Compound	Space group	Theory	Remark	Total-energy difference E − E(ordered I4̄2m) [meV atom⁻¹]
Hf₃ZrO₈	P1̄	r2SCAN	-	-0.138
Al₄PAs₃	Amm2	LDA	doubtful: it includes the strain energy of another functional's geometry	2.657
Tl₂InSbS₄	P4̄2c	PBE0	doubtful: it includes the strain energy of another functional's geometry	-0.115
NaAg2PS4	P-42c	PBE+D4	-	51.70
Zn4Se2TeS	Amm2	r2SCAN	-	22.42
CdIn₂Se₄	Aem2	PBE+D3(BJ)	doubtful: it includes the strain energy of another functional's geometry	11.46
LaBiAl2O6	P42/mcm	HSEsol	doubtful: it includes the strain energy of another functional's geometry	3.671
In₄As₃Sb	Amm2	PET-OMat-S (machine-learned potential)	-	6.508